DFT results

near-interface Si dangling bond with two C and one N back-bonds at nitrided SiO2 on 4H-SiC(11-20), 0.6 Å into the 4H-SiC from interface 2, total charge 0, reaction: Si• + H2O → Si-OH + H / HISS (remark: one path at one site in one model; the bonds that change differ from those named; an end point may not be fully relaxed; the path dips below its start; the reactants have a lower arrangement; not checked against measurements) / Ea (forward) 1.01 eV / ΔE = E_final − E_initial 0.05 eV
regular Ga-O bond near the interface of Al2O3 on Ga-terminated GaAs(001), 0.6 Å into the amorphous Al2O3 from interface 1, the upper cation-terminated (001) face of GaAs against Al2O3, total charge 0, reaction: Ga-O + H2 → Ga-H + H-O / r2SCAN+rVV10 (remark: one path at one site in one model; not checked against measurements) / Ea (forward) 0.92 eV / reverse activation energy 0.41 eV / ΔE = E_final − E_initial 0.52 eV
an N vacancy near the interface of Si3N4 on Si(001), 3.7 Å into the amorphous Si3N4 from interface 1, total charge +1, reaction: the N vacancy + H2 → 2 H on its cations / HSE06 (remark: one path at one site in one model; a route with other bond changes is lower; not checked against measurements) / Ea (forward) 1.70 eV / reverse activation energy 2.63 eV
a Si dangling bond (backed by two Ge and one Si) near the interface of HfO2/SiO2 on Si0.75Ge0.25(001) strained to Si, 0.6 Å into the Si0.75Ge0.25 from interface 4, the lower (001) face of Si0.75Ge0.25 against SiO2, total charge 0, reaction: Si-H → bare Si + H in a nearby bond / RPBE (remark: one path at one site in one model; the same calculation in HSE06 missed its lab check) / Ea (forward) 2.29 eV / reverse activation energy 0.76 eV / ΔE = E_final − E_initial 1.54 eV
regular Al-O bond near the a-HfO2/a-Al2O3 interface, 1.3 Å into the amorphous Al2O3 from interface 1, total charge 0, reaction: Al-O + H2 → Al-H + H-O / HSE06 (remark: one path at one site in one model; the bonds that change differ from those named; not checked against measurements) / Ea (forward) 1.26 eV / reverse activation energy 0.44 eV / ΔE = E_final − E_initial 0.82 eV
unsaturated bond on a Si atom bonded to three C atoms, close to the interface of Al2O3 on 4H-SiC(0001), 0.9 Å into the 4H-SiC from interface 1, the Si face, (0001), of 4H-SiC against Al2O3, total charge 0, reaction: Si• + H2 → Si-H + H / LC-ωPBE (remark: one path at one site in one model; a doubtful saddle; no saddle lies above both ends; the same calculation in HSE06 missed its lab check) / Ea (forward) 0.16 eV
N dangling bond (backed by two Si) near the interface of nitrided SiO2 on Si0.75Ge0.25(110) strained to Si, 0.3 Å into the amorphous SiO2 from interface 2, total charge 0, reaction: N-H → bare N + H in a nearby bond / HSE06 (remark: one path at one site in one model; the bonds that change differ from those named; not checked against measurements) / Ea (forward) 3.19 eV
an O vacancy near the interface of amorphous SiO2 on amorphous InGaZnO4, 1.2 Å into the amorphous InGaZnO4 from interface 2, total charge +2, reaction: H in the O vacancy + H on a nearby anion → the vacancy + H2 / HSE06 (remark: one path at one site in one model; the bonds that change differ from those named; an end point may not be fully relaxed; may include a change elsewhere in the stack; more than one step, with one saddle converged; the reactants have a lower arrangement; not checked against measurements) / Ea (forward) 0.88 eV